First-principles data

Formula & Space group & Theory & net magnetic moment μ [μ_B/atom] \\
\hline
MnCrAs$_{2}$ & P$\bar{3}$m1, no. 164 & r²SCAN & 1.73 \\
MnTl$_{2}$Te$_{3}$O$_{12}$ & R$\bar{3}$m, no. 166 & r²SCAN & 0.00 \\
RaCo$_{2}$(PO$_{4}$)$_{2}$·H$_{2}$O & C2, no. 5 & r2SCAN+U & 0.00 \\
ZnLa$_{6}$Ge$_{2}$ & Immm, no. 71 & r²SCAN & 0.00 \\
PuThRb$_{2}$Se$_{4}$ & P2/m, no. 10 & r2SCAN+rVV10 & 0.00 \\
Ga$_{2}$Sr$_{5}$Sb & I4/mcm, no. 140 & r²SCAN & 0.29 \\
NiCo$_{2}$Ti$_{3}$P$_{6}$O$_{24}$ & R3, no. 146 & r2SCAN+U & 0.11 \\
SnVSc & P4/nmm, no. 129 & r²SCAN & 0.00 \\